{"compound": "Sr3Ni2O6 (strontium nickel oxide)", "space_group": "R-3c, #167", "system": "temperature: 300", "method": "Boltzmann equation in PET-OMat, on a structure that the potential relaxed and DFT didn't", "remark": "without scattering by spins", "mean LTC at 300 K (phonon Boltzmann equation, machine-learned force field) [W/m-K]": 3.82, "MLIP-BTE lattice thermal conductivity κ_L in the best-conducting direction at 300 K [W/m-K]": 4.27, "κ_L along the lowest-κ direction at 300 K (MLIP, BTE) [W/m-K]": 3.59, "max/min LTC anisotropy at 300 K (MLIP-BTE)": 1.19, "isotopically pure mean κ_L at 300 K (MLIP, BTE) [W/m-K]": 3.83, "phonon thermal conductivity along a at 300 K from the BTE with MLIP force constants [W/m-K]": 3.59}
{"compound": "intermetallic YMg9", "space_group": "P-6m2, #187", "method": "DFT-r2SCAN", "modulus of rigidity (G) [GPa]": 18, "Young's modulus of elasticity [GPa]": 47}
{"compound": "Au3InO6 (gold indium oxide)", "space_group": "R-3, #148", "method": "DFT-HSE06", "calculated energy band gap [eV]": 0.8}
{"compound": "LiAgCl2 (lithium silver chloride)", "space_group": "R-3m, #166", "method": "DFT-HSE06", "calculated minimum direct energy gap [eV]": 4.57}
{"compound": "NaMo3Tc3Te3Se5", "space_group": "P1, #1", "method": "r²SCAN+rVV10", "volume [Å³/atom]": 22}
{"compound": "CrVO4", "space_group": "Cmmm", "method": "DFT-r2SCAN", "mass density [g cm⁻³]": 4.82, "energy relative to competing phases [meV per atom]": 69, "cohesive energy (E_coh) [eV atom⁻¹]": 5.68, "electronic density of states at the Fermi level N(E_F) [per eV per atom]": 0.33}
{"compound": "zincblende silicon carbide", "system": "temperature: 300, carriers: electrons, doping: 19", "method": "DFT-r2SCAN", "AMSET input longitudinal modulus [GPa]": 498}
{"compound": "MgBe2S3 (magnesium beryllium sulfide)", "space_group": "Cc, #9", "method": "r²SCAN+rVV10", "incompressibility [GPa]": 81}
{"compound": "Cs3Fe4Co2As6 (cesium iron cobalt arsenide)", "space_group": "Immm, #71", "method": "DFT-r2SCAN", "mass density [g cm⁻³]": 5.53, "energy relative to competing phases [meV per atom]": 45, "cohesive energy (E_coh) [eV atom⁻¹]": 3.52, "electronic density of states at the Fermi level N(E_F) [per eV per atom]": 0.33}
{"compound": "hafnium pyrophosphate", "space_group": "P2_12_12_1, #19", "method": "DFT-r2SCAN", "ΔE_f [eV atom⁻¹]": -2.9}
{"compound": "LiNiO2", "space_group": "Pmmn", "method": "r²SCAN+U, with HSE06's ε∞", "total (electronic + ionic) dielectric constant": 14}
{"compound": "intermetallic Ni2RhIr2", "space_group": "Cmcm, #63", "method": "DFT-r2SCAN", "volume [Å³/atom]": 13}
{"compound": "Zr2AlN (zirconium aluminum nitride)", "space_group": "P6_3/mmc, #194", "system": "(21-30)-oriented surface", "method": "DFT-r2SCAN", "surface energy σ [J m-2]": 1.9}
{"compound": "KNiO2", "space_group": "P-1", "method": "r²SCAN+U", "incompressibility [GPa]": 57}
{"compound": "HgAl2GeSb4", "space_group": "I-42m, #121", "system": "temperature: 600, bands: hse06, carriers: electrons, doping: 19", "method": "AMSET without the carriers' screening of phonons (r²SCAN's bands fitted to HSE06's, with spin-orbit coupling)", "fraction of electron scattering due to polar phonons in the pure crystal at 600 K [%]": 82, "electron POP scattering rate at 600 K (undoped crystal) [per ps]": 11.2, "Seebeck coefficient calculated with AMSET at 600 K and an electron concentration of 10¹⁹ cm⁻³ [μV K⁻¹]": -219}
{"compound": "lithium ferrite", "space_group": "P4_332, #212", "method": "DFT-r2SCAN", "modulus of rigidity (G) [GPa]": 73, "Young's modulus of elasticity [GPa]": 192}
{"compound": "MgZn2In9As3Se12", "space_group": "P1, #1", "method": "r²SCAN+rVV10", "calculated minimum direct energy gap [eV]": 1.37}
{"compound": "AlTi14NbN16Br15Cl", "space_group": "P4mm, #99", "method": "r²SCAN+rVV10", "ΔE_f [eV atom⁻¹]": -1.5}
{"compound": "CsHf3Bi4Te (cesium hafnium bismuth telluride)", "space_group": "P6/mmm, #191", "method": "DFT-r2SCAN", "volume [Å³/atom]": 34}
{"compound": "V3Si2N6", "space_group": "R3m, #160", "method": "DFT-r2SCAN", "incompressibility [GPa]": 119}
{"compound": "InAsSe3", "space_group": "C2/m, #12", "method": "r²SCAN+rVV10", "modulus of rigidity (G) [GPa]": 17, "Young's modulus of elasticity [GPa]": 42}
{"compound": "NiMnIn2O6 (nickel manganese indium oxide)", "space_group": "P2_1/c, #14", "method": "r²SCAN+U", "mass density [g cm⁻³]": 7.00, "energy relative to competing phases [meV per atom]": 43}
{"compound": "La2HAsO2", "space_group": "Cmcm, #63", "method": "r²SCAN+D4", "calculated energy band gap [eV]": 1.1}
{"compound": "Pb6TiO8 (lead titanium oxide)", "space_group": "P2_1, #4", "method": "DFT-r2SCAN", "volume [Å³/atom]": 20}
{"compound": "K2MnV2O7 (potassium manganese vanadium oxide)", "space_group": "C2/c, #15", "method": "r²SCAN+rVV10", "modulus of rigidity (G) [GPa]": 27, "Young's modulus of elasticity [GPa]": 68}
{"compound": "LiHf2S4", "space_group": "Fd-3m", "method": "r²SCAN+rVV10", "majority-minus-minority spin polarisation of the current [%]": 0.00, "root-mean-square band velocity at E_F [10⁵ m/s]": 3.58, "smallest principal value of the plasma frequency tensor [eV]": 2.89, "ρ × λ [10⁻¹⁶ Ω m²]": 22.8, "minimum ρλ over the transport axes [10⁻¹⁶ Ω m²]": 22.8, "(ρλ)_max (worst axis) [10⁻¹⁶ Ω m²]": 22.8}
{"compound": "LiLuTaN3 (lithium lutetium tantalum nitride)", "space_group": "C2, #5", "method": "Meep, on r²SCAN with the gap of HSE06", "wire grid polarizer contrast ratio at 193 nm [dB]": 28.3, "193 nm transmittance as a wire-grid polarizer [%]": 30}
{"compound": "MgCoB4 (magnesium cobalt boride)", "space_group": "Cmmm, #65", "method": "DFT-r2SCAN", "ΔE_f [eV atom⁻¹]": -0.2}
{"compound": "Hf2Zr2Os2PdPtSb4", "space_group": "C2", "method": "DFT-r2SCAN", "incompressibility [GPa]": 152}
{"compound": "SrCaNi2H6 (strontium calcium nickel hydride)", "space_group": "P4/mmm, #123", "method": "DFT-r2SCAN", "ΔE_f [eV atom⁻¹]": -0.5}
{"compound": "Mg6PN3", "space_group": "Ia-3, #206", "method": "DFT-r2SCAN", "incompressibility [GPa]": 95}
{"compound": "intermetallic LaMg7Al5(013)", "space_group": "Imm2, #44", "method": "DFT-r2SCAN", "surface energy σ [J m-2]": 0.8}